Simulation summary

monoclinic MgHSe (space group C2/m, monoclinic) was studied in r²SCAN+rVV10 shifted to the HSE06 gap, where its onset of direct absorption at 1 per μm equals 4.37 eV, its calculated onset above band gap equals 0.22 eV, its onset of direct absorption at 10 per μm equals 4.87 eV, its direct absorption at 589 nm equals 0.00 per μm and its efficiency of an ideal solar cell 0.5 μm thick by direct absorption equals 0.0 %.